Q: What does WC give for Au3Cu (Cmmm, No. 65)?
A: The calculated band gap is 0.0 eV.
In the lab, Au3Cu (ordered L1_2, Pm-3m) shows a band gap of 0 eV (metallic, no gap).

Q: What does HISS give for YNiCu (P-6m2, No. 187)?
A: The calculated band gap is 0.0 eV.

Task: estimate the DFT-r2SCAN result for LaRhGe (I41md, No. 109).
Answer: calculated band gap 0.0 eV

Q: What does RS-DDH give for Fr2KYCl6 (Fm-3m)?
A: The calculated band gap is 8.0 eV.

Task: estimate the DFT-HSE06 result for CuGa2AsSe2 (I-4m2, No. 119).
Answer: calculated band gap 0.9 eV

Q: What does DFT-HSE06 give for CdScSbTe (R3m)?
A: The calculated band gap is 2.2 eV.

Q: What does r2SCANh give for CaPbS2 (C2/m, No. 12)?
A: The calculated band gap is 2.6 eV.

Task: estimate the DFT-HSE06 result for Al3AsSb2 (P3m1) (at 2 GPa).
Answer: calculated band gap 1.2 eV

Q: What does DD-RSH-CAM give for RbCaSb (P4/nmm, No. 129)?
A: The calculated band gap is 2.4 eV.

Task: estimate the HSE03 result for PbFe2S4 (I4/m, No. 87).
Answer: calculated band gap 1.5 eV

Q: What does DFT-HSE06 give for In2Ga2AsSb3 (Pmm2, No. 25) (+2% biaxial strain in the (100) plane, other dimensions held)?
A: The calculated band gap is 0.0 eV.

Task: estimate the DFT-PBEsol result for Al5P3Se3 (Pmm2).
Answer: calculated band gap 0.8 eV

Q: What does DFT-HSE06 give for Si3GeC6 (Cm, No. 8)?
A: The calculated band gap is 1.5 eV.

Task: estimate the DFT (LDA) result for Nb2InC (R-3m, No. 166) (on the lattice of Zr2InC).
Answer: calculated band gap 0.0 eV
When unstrained Nb2InC (P63/mmc) is measured, the band gap is 0 eV (a metal, no gap).

Q: What does TM give for Sb2Te5 (Fdd2, No. 43)?
A: The calculated band gap is 0.6 eV.

Task: estimate the DFT-HSE06 result for BiSeO (I4/mmm, No. 139) (at 4 GPa).
Answer: calculated band gap 1.0 eV